{"formula": "tetragonal Si3Ge5", "sg": "P-42m, tetragonal", "case": "neutral vacancy on the Si sublattice (site 1 of 2), biaxial ε_∥ = -1% on (001), 32 atoms/cell", "xc": "PBE", "calculated highest occupied to lowest unoccupied eigenvalue gap [eV]": 0.000}
{"formula": "cubic Ge5C3", "sg": "P-43m, cubic", "case": "N substituting for C, with 8.33% nitrogen", "xc": "WC", "calculated highest occupied to lowest unoccupied eigenvalue gap [eV]": 0.000}
{"formula": "tetragonal WMoO6 (tungsten molybdenum oxide)", "sg": "P4/n, tetragonal", "case": "N substituting for O (next to 1 Mo), sublattice concentration 1/24", "xc": "PBE", "remark": "doubtful: the moment doesn't fit the electron count, so bands are partly filled on this k-mesh", "calculated highest occupied to lowest unoccupied eigenvalue gap [eV]": 0.000}
{"formula": "GeYSbTe4", "case": "neutral Sb-on-Y antisite defect in a sheet, calculated in a cell of 28 atoms", "xc": "rVV10", "calculated highest occupied to lowest unoccupied eigenvalue gap [eV]": 0.000}
{"formula": "zinc-blende InSb", "sg": "F-43m, cubic", "xc": "BLYP", "calculated highest occupied to lowest unoccupied eigenvalue gap [eV]": 0.000}
{"formula": "β-quartz BeF2", "case": "Au substituting for Be, sublattice concentration 1/9", "xc": "HSE06@PBE", "calculated highest occupied to lowest unoccupied eigenvalue gap [eV]": 2.934, "total spin moment m_s of the cell [μ_B]": 1, "maximum spin magnetic moment on a single atom [μ_B]": 0.633}
{"formula": "trigonal Al2NP", "sg": "P3m1, trigonal", "case": "O substituting for N (site 1 of 3), sublattice concentration 1/9", "xc": "LDA", "calculated highest occupied to lowest unoccupied eigenvalue gap [eV]": 0.000}
{"formula": "monoclinic In8P3As2Sb3", "sg": "Pm, monoclinic", "xc": "LAK", "calculated highest occupied to lowest unoccupied eigenvalue gap [eV]": 0.151}
{"formula": "trigonal Sn5SiGe6", "sg": "P31m, trigonal", "xc": "r2SCAN+D3(BJ)", "calculated highest occupied to lowest unoccupied eigenvalue gap [eV]": 0.000}
{"formula": "orthorhombic CdHgSe2 (cadmium mercury selenide)", "sg": "Pmn2_1, orthorhombic", "case": "Al substituting for Hg, with 25% aluminum", "xc": "PBEsol", "calculated highest occupied to lowest unoccupied eigenvalue gap [eV]": 0.000}
{"formula": "trigonal Al3Ga3As5Sb", "sg": "P3m1, trigonal", "case": "Si substituting for Ga (next to 1 As and 3 Sb), with 8.33% silicon", "xc": "PBE+D3(BJ)", "calculated highest occupied to lowest unoccupied eigenvalue gap [eV]": 0.000}
{"formula": "VAsO5", "sg": "Pmn21", "case": "Mo substituting for As, 1 in 4", "xc": "HSE03", "calculated highest occupied to lowest unoccupied eigenvalue gap [eV]": 1.539, "total spin moment m_s of the cell [μ_B]": 1, "maximum spin magnetic moment on a single atom [μ_B]": 0.821}
{"formula": "hexagonal WMo3Se8 (tungsten molybdenum selenide)", "sg": "P-6m2, hexagonal", "case": "neutral vacancy on the Mo sublattice (site 2 of 2), calculated in a cell of 36 atoms", "xc": "PBE+D3(BJ)", "remark": "doubtful: the moment doesn't fit the electron count, so bands are partly filled on this k-mesh", "calculated highest occupied to lowest unoccupied eigenvalue gap [eV]": 0.000}
{"formula": "trigonal SnPtS4 (tin platinum sulfide)", "sg": "P3m1, trigonal", "case": "N substituting for S (site 2 of 4), with 25% nitrogen", "xc": "HSEsol", "calculated highest occupied to lowest unoccupied eigenvalue gap [eV]": 0.000}
{"formula": "trigonal AlIn2Sb2As", "sg": "P3m1, trigonal", "case": "Cd substituting for In (next to 3 As and 1 Sb), with 25% cadmium", "xc": "HSE06", "calculated highest occupied to lowest unoccupied eigenvalue gap [eV]": 0.000}
{"formula": "trigonal MoWS2Se2", "sg": "P3m1, trigonal", "case": "neutral Cu interstitial defect, calculated in a cell of 24 atoms", "xc": "GFN1-xTB (tight binding)", "remark": "doubtful: it relaxed to a cell whose proportions differ from the given one's by over 8%", "calculated highest occupied to lowest unoccupied eigenvalue gap [eV]": 0.000}
{"formula": "monoclinic Au2SnS3 (gold tin sulfide)", "sg": "Cc, monoclinic", "case": "neutral S-on-Au antisite defect (site 1 of 2), calculated in a cell of 36 atoms", "xc": "HSE06", "calculated highest occupied to lowest unoccupied eigenvalue gap [eV]": 0.946, "total spin moment m_s of the cell [μ_B]": 1, "maximum spin magnetic moment on a single atom [μ_B]": 0.224}
{"formula": "Zn6S5Te", "sg": "Cm", "case": "Ga substituting for Zn (site 5 of 6), 1 in 12", "xc": "PBE", "remark": "doubtful: the moment doesn't fit the electron count, so bands are partly filled on this k-mesh", "calculated highest occupied to lowest unoccupied eigenvalue gap [eV]": 0.000}
{"formula": "monoclinic HfTi2VO8 (hafnium titanium vanadium oxide)", "sg": "Pm, monoclinic", "xc": "HSE06", "calculated highest occupied to lowest unoccupied eigenvalue gap [eV]": 2.741, "maximum spin magnetic moment on a single atom [μ_B]": 0.970}
{"formula": "InB2N3", "sg": "P3m1", "case": "Ge substituting for In (site 2 of 2), 1 in 8", "xc": "PBEsol", "calculated highest occupied to lowest unoccupied eigenvalue gap [eV]": 0.000}
{"formula": "InGa2AlP4", "sg": "R3m", "case": "neutral P vacancy (site 2 of 8), 48-atom cell", "xc": "PBEsol", "calculated highest occupied to lowest unoccupied eigenvalue gap [eV]": 0.000}
{"formula": "trigonal InAl2Sb3 (indium aluminum antimonide)", "sg": "P3m1, trigonal", "case": "Zn substituting for In (site 2 of 2), with 25% zinc", "xc": "LDA", "calculated highest occupied to lowest unoccupied eigenvalue gap [eV]": 0.000}
{"formula": "cubic Cu2O (copper oxide)", "sg": "Pn-3m, cubic", "case": "F substituting for O, sublattice concentration 1/8", "xc": "PBEsol", "calculated highest occupied to lowest unoccupied eigenvalue gap [eV]": 0.000}
{"formula": "orthorhombic Ge7Si", "sg": "Amm2, orthorhombic", "case": "neutral vacancy on the Ge sublattice (site 2 of 5), calculated in a cell of 32 atoms", "xc": "PBEsol", "calculated highest occupied to lowest unoccupied eigenvalue gap [eV]": 0.000}
{"formula": "Cd4Se3Te", "sg": "P3m1", "case": "Sb substituting for Cd (site 2 of 4), 1 in 16", "xc": "r2SCAN", "remark": "doubtful: the moment doesn't fit the electron count, so bands are partly filled on this k-mesh", "calculated highest occupied to lowest unoccupied eigenvalue gap [eV]": 0.000, "calculated widest gap in the density of states around E_F [eV]": 0.225}
{"formula": "monoclinic Ga2In3P3As2", "sg": "Cm, monoclinic", "case": "neutral Ga-on-In antisite defect (next to 1 As and 3 P), calculated in a cell of 30 atoms", "xc": "revPBE+D3(BJ)", "calculated highest occupied to lowest unoccupied eigenvalue gap [eV]": 0.152}
{"formula": "triclinic MgCdZn4O6 (magnesium cadmium zinc oxide)", "sg": "P1, triclinic", "case": "Mn substituting for Zn (site 4 of 4), sublattice concentration 1/8", "xc": "HSE06", "calculated highest occupied to lowest unoccupied eigenvalue gap [eV]": 1.264, "total spin moment m_s of the cell [μ_B]": 4.998, "maximum spin magnetic moment on a single atom [μ_B]": 4.493}
{"formula": "hexagonal InGaSe2 (indium gallium selenide)", "sg": "P-6m2, hexagonal", "case": "Pb substituting for In, with 12.5% lead", "xc": "HSE06", "calculated highest occupied to lowest unoccupied eigenvalue gap [eV]": 0.000}
{"formula": "trigonal Ga3SbAs2", "sg": "P3m1, trigonal", "case": "neutral vacancy on the Ga sublattice (site 1 of 6), calculated in a cell of 48 atoms", "xc": "PBEsol", "calculated highest occupied to lowest unoccupied eigenvalue gap [eV]": 0.000}
{"formula": "monoclinic BiSbSeTe2", "sg": "P2_1/m, monoclinic", "case": "As substituting for Te (next to 2 Bi and 1 Sb), with 25% arsenic", "xc": "PBE", "calculated highest occupied to lowest unoccupied eigenvalue gap [eV]": 0.000}
{"formula": "C", "case": "substitutional N atom in a sheet, sublattice concentration 1/32", "xc": "HSE03", "calculated highest occupied to lowest unoccupied eigenvalue gap [eV]": 0.000}
{"formula": "trigonal Al2InBP4", "sg": "P3m1, trigonal", "case": "neutral vacancy on the Al sublattice (site 2 of 2), calculated in a cell of 32 atoms", "xc": "PBE", "calculated highest occupied to lowest unoccupied eigenvalue gap [eV]": 0.000}